First-principles data

C1 Hf2 Si1 (R$\bar{3}$m, #166) by LAK -> cell volume per atom 15.7 A^3/atom
ZrTa$_{3}$C$_{4}$ (zirconium tantalum carbide) (R$\bar{3}$m, #166) by DFT (PBE) -> ΔE$_{f}$ -0.74 eV per atom
Co$_{3}$NiCu$_{3}$Hg intermetallic (P$\bar{6}$m2, #187), fixed Co$_{3}$NiCu$_{3}$Zn cell by DFT (PBE) -> DOS near E$_{F}$ (about ±0.2 eV) 0.839 states/eV per atom, spin polarization near the Fermi level -58.65 %, maximum spin magnetic moment on a single atom 1.475 μB
Cd4 S1 Se2 Te1 (Pm, #6), under biaxial strain of -1% in the (001) plane by DFT (PBEsol) -> E$_{strain}$ 1.440 meV/atom, half-trace of the in-plane stress tensor (compression negative) -0.684 GPa
PbSnO$_{2}$ (lead tin oxide), two-dimensional (2D) nanosheet by GLLB-SC -> hole conductivity effective mass (directional harmonic mean) 4.535 mₑ
half-Heusler YPtSb, under biaxial strain of +1% in the (001) plane by PET-OMat-S (machine-learned potential) -> lowest optical phonon frequency at Γ (imaginary shown as negative) 118.3 1/cm
Ge2 O10 Zr3 (I4/mmm, #139), under 1.5 GPa pressure by DFT (PBE) -> length of lattice vector a 3.548 Å, unit-cell parameter c 25.11 Å, ρ 6.084 g/cm3, average nearest-neighbor distance 2.158 Å, average nearest-neighbor distance at the 8-coordinate Ge site 2.142 Å
TiPd$_{2}$Mg intermetallic (P4/mmm, #123) by DFT (PBEsol) -> cell volume per atom 15.7 A^3/atom
ZrW$_{2}$TiSi$_{4}$ (zirconium tungsten titanium silicide) (Pm, #6) by WC (remark: doubtful: it includes the strain energy of another functional's geometry) -> ΔE$_{f}$ -0.41 eV per atom
β-V$_{2}$O$_{5}$ (P2$_{1}$/m, #11) by CHGNet 0.3.0+D3(BJ) (machine-learned potential) (remark: doubtful: it relaxed to a cell whose proportions differ from the given one's by over 8%) -> lowest optical phonon frequency at Γ (imaginary shown as negative) 73.75 1/cm
cubic perovskite CaTiO$_{3}$ by GW (G0W0@PBE) -> calculated band gap 3.36 eV; vs experiment: CaTiO3 (Pnma): band gap 3.4 eV (ceramic, approximate)
NaMg$_{14}$V intermetallic (P$\bar{6}$m2, #187), under biaxial strain of +1.6% in the (0001) plane by DFT (PBEsol) -> perpendicular strain ε$_{⊥}$ along the (0001) normal -0.787 %
Sr$_{4}$IrCrO$_{8}$ (strontium iridium chromium oxide) (Cmmm, #65) by PBE+U -> ΔE$_{f}$ -2.61 eV per atom
MoVS$_{4}$ (molybdenum vanadium sulfide) (P$\bar{3}$m1, #164) by DFT (PBE) -> DOS near E$_{F}$ (about ±0.4 eV) 0.295 states/eV per atom, spin polarization near the Fermi level -16.00 %, maximum spin magnetic moment on a single atom 0.611 μB
TaWN$_{2}$ (tantalum tungsten nitride) (P$\bar{6}$m2, #187), fixed TaNbN$_{2}$ cell by DFT (PBE) -> calculated band gap 0.00 eV
C1 Si1 (I$\bar{4}$m2, #119) by GFN1-xTB (tight binding) -> DOS near E$_{F}$ (about ±0.2 eV) 0.328 states/eV per atom